Calculated properties

Q: What does DFT-HSE06 give for a (11-20)-cut slab of Ga4AlN2P3 (approximately 7 Å thick, indexed in the ordered unit cell, with Sb on the outermost P sites)?
A: The computed direct band gap is 1.922 eV.

Task: estimate the DFT-HSE06 result for the (010) surface plane of Pb3CdSeTe3 in Amm2 (d_slab = 8.8 Å).
Answer: computed direct band gap 1.631 eV

Task: estimate the DFT-HSE06 result for the (010) surface plane of ZnWO4 in P21/c (d_slab = 11.7 Å).
Answer: computed direct band gap 3.993 eV

Task: estimate the HSEsol result for the (010) surface plane of FrAsH in C2/m (d_slab = 8.6 Å).
Answer: computed direct band gap 0.253 eV